Computed values

- CoCuP (P4/nmm): DFT-r2SCAN first-neighbor distance r(Co–P) 2.22 Å, first-neighbor distance r(Cu–P) 2.25 Å
- Ag2AuZn (P4/mmm): DFT-r2SCAN V/N 16.5 Å³/atom
- Co2Ga5Zr (I4/mmm): DFT-r2SCAN Vzz at the Zr nucleus 1.55 ×10²¹ V/m², asymmetry parameter of the electric field gradient at Zr 0.00, Zr NQCC (absolute value) 6.59 MHz, highest Zr NQR frequency 1.98 MHz, Vzz at the Co nucleus -1.77 ×10²¹ V/m², asymmetry parameter of the electric field gradient at Co 0.00
- MgSr4 (I4/mmm): DFT-r2SCAN product of resistivity and electron mean free path along the least favourable axis 33.4 ×10⁻¹⁶ Ω m², current spin polarization 10 %
- CsGdSe2 (R-3m): r2SCAN+rVV10 average Bader volume per Cs atom 37.1 Å3, average Bader volume per Gd atom 17.8 Å3, average Bader volume per Se atom 37.8 Å3
- InMg3Sr (P21/m): DFT-r2SCAN free-carrier plasma energy without interband screening 3.63 eV, minimum unscreened ħω_p over polarizations 3.00 eV, lowest volume plasmon energy Ep 10.30 eV, negative of the ratio of the real to the imaginary part of the permittivity at 633 nm 0.31, total solar absorptance of an opaque surface 34 %, T_vis of a 10 nm film 20 %
- Fe2Rh3Ir3 (Pmmm): DFT-r2SCAN product of resistivity and electron mean free path along the least favourable axis 13.2 ×10⁻¹⁶ Ω m²
- La5Pt3Cu2Al15 (I4mm): DFT-r2SCAN energy width ΔE of the hyperbolic window 0.00 eV, mean imaginary part of the interband dielectric function from 800 to 2500 nm 37